Simulation summary

Ga2Cu2ZrY(11-20) (P-6m2), 4.2 Å thick by r²SCAN -> E_surf 1.7 J/m²
strontium pyrotantalate(1 1 0) (C2/m), 5.6 Å thick by HSE -> average nearest-neighbor distance ⟨dNN⟩ 1.948 Å, distance between the top and bottom atomic planes of the slab 4.584 Å, separation of the closest pair of atoms 1.821 Å
LiAlPb2O6 (R3), neutral O interstitial, 40-atom cell by r²SCAN -> computed largest energy gap near the Fermi level 0.885 eV, computed energy gap between occupied and unoccupied states 0.885 eV
MoCa3O6 (R-3), vanadium on the molybdenum site (site 2 of 2), 1 out of 4 by vdW-DF2 (remark: doubtful: it includes the strain energy of another functional's geometry) -> substitution energy E_sub 1.1 eV
TaMo (P4mm) by PBEsol+DMFT -> maximum PM-phase persistent d-shell moment 0.099 μB, maximum equal-time d-shell moment 1.746 μB
HgSnS2 (P-1) by r²SCAN -> a 3.836 Å, lattice parameter b 5.343 Å, cell parameter along the c axis 9.779 Å, density ρ 6.581 g/cc, average nearest-neighbor distance ⟨dNN⟩ 2.551 Å, separation of the closest pair of atoms 2.439 Å
Ga3AlCu4Y2 (Amm2) by PET-OMAD-S (machine-learned potential) -> bulk modulus B 95 GPa
ScZrRuIn (P4mm), (110) surface, 4.5 Å film by r²SCAN+SOC (remark: doubtful: it includes the strain energy of another functional's geometry) -> E_surf 1.4 J/m²
Hf4Ru3Ir, (100) film, about 11 Å thick ({110} on the underlying cubic axes) by GGA-PBEsol -> a 4.559 Å, lattice parameter b 12.81 Å, average nearest-neighbor distance ⟨dNN⟩ 2.717 Å, thickness excluding van der Waals radii 9.211 Å
RbLiHgF6 (P312), (11-20) surface, 10.8 Å film by r²SCAN (remark: doubtful: it includes the strain energy of another functional's geometry) -> E_surf 0.2 J/m²
Ni2HfSi2 (I4/mmm), silver on the nickel site, 1 out of 10 by r²SCAN-L -> density of states N(E) averaged over approximately EF ± 0.4 eV 0.504 states/eV per atom
Nb7TaP8 (Amm2), neutral vacancy on the niobium sublattice (site 4 of 5), pure-element reservoirs, 32-atom supercell by WC (remark: doubtful: it includes the strain energy of another functional's geometry) -> formation enthalpy 4.7 eV
CaGeO3 (R-3), neutral Ge vacancy, 40-atom cell, from the pure elements by GGA-PBEsol (remark: doubtful) -> formation enthalpy 11.2 eV
Ni3Ge4 (C2/m) by GGA-PBEsol -> density of states N(E) averaged over approximately EF ± 0.2 eV 0.390 states/eV per atom, arithmetic mean of the Voigt and Reuss shear moduli 60.77 GPa, E_Hill 160.0 GPa, polycrystalline Poisson's ratio ν (Hill average) 0.317, polycrystalline P-wave velocity 5.327 km s⁻¹, aggregate shear-wave velocity VS 2.760 km s⁻¹
HfBa2O4(0 0 1) (I4/mmm), 13.3 Å thick by GGA-PBEsol (remark: doubtful) -> CBM depth below vacuum 1.1 eV
Pd8Zn2Se (P4/mmm), P substituting for Se, 1 in 4 by HSEsol -> density of states N(E) averaged over approximately EF ± 0.4 eV 0.418 states/eV per atom
Bi2OS2 (Cmme), antimony on the sulfur site (4-fold site), 1 out of 12 by rVV10 -> a 5.702 Å, lattice parameter b 5.684 Å, cell parameter along the c axis 14.44 Å, mean dopant-site bond length (CN = 4) 3.029 Å, atomic volume change ΔΩ/Ω0 2.776 %
NaCl-type lanthanum mononitride by r²SCAN -> a 5.300 Å, density ρ 6.822 g/cc, average nearest-neighbor distance ⟨dNN⟩ 2.650 Å, average distance between N and its 6 nearest neighbours 2.650 Å [lab value: a = 5.295 Å (NaCl type), density = 6.9 g/cm³ (X-ray density)]
GaAgCs2Cl6(1 1 0) (Fm-3m), 14.3 Å thick by r²SCAN -> valence band maximum below the vacuum level 6.7 eV
BaRhPt2Ga4 (R-3m) by r²SCAN -> a 4.266 Å, cell parameter along the c axis 29.21 Å
CuInS2, (010) film, about 8 Å thick (on the ordered crystal's own axes), with Te for the outermost S by WC -> valence band maximum below the vacuum level 5.2 eV
Rh2AgSn2, (100) film, about 11 Å thick (on the ordered crystal's own axes), with Ir for the outermost Rh by DFT-LDA -> E_vac − EF 4.8 eV
Nb2Mn3Ge (R-3m), neutral Ge-on-Nb antisite, 24-atom cell by revTPSS (remark: doubtful) -> total spin moment per cell 16.76 μB
Zn4As2Se (Cmcm), germanium on the arsenic site (6-fold site), 1 out of 8 by GGA-PBEsol -> substitution energy E_sub 1.1 eV